Calculated properties

Formula & Case & Functional & Remark & Result \\
\hline
Si vacancy near the Al2O3/4H-SiC(0001) interface & 5.9 Å into the 4H-SiC from interface 1, the Si face, (0001), of 4H-SiC against Al2O3, at a site bonded to 4 C, Fermi level at the VBM of 4H-SiC, against Si & HISS & one site in one model; not checked against measurements & formation energy (q = -1) 10.04 eV; formation energy (q = -2) 12.87 eV; formation energy (q = -3) 16.01 eV; formation energy (q = -4) 19.65 eV \\
intermediate of the gas-phase ligand exchange MgCp2 + Al(CH3)3 → Mg(CH3)Cp + Al(CH3)2Cp & total spin 0, having both the existing and the new bonds & ωB97X-D3(BJ) & - & r_Al–C (bond formed during the reaction) 2.13 Å; aluminum-carbon bond order from Mayer analysis for the bond that the reaction forms 0.86 \\